formula & symmetry & theory & density of states at the Fermi level with spin-orbit coupling [per eV per atom] \\
\hline
PdCaSb & P6̄m2 & r²SCAN & 0.35 \\
AuLaN & P4/nmm & r²SCAN & 0.29 \\
Pd₄RhBa₂Sb₃ & P4̄m2 & r²SCAN & 0.74 \\
CaPd2PtB & P4mm & r²SCAN & 0.28 \\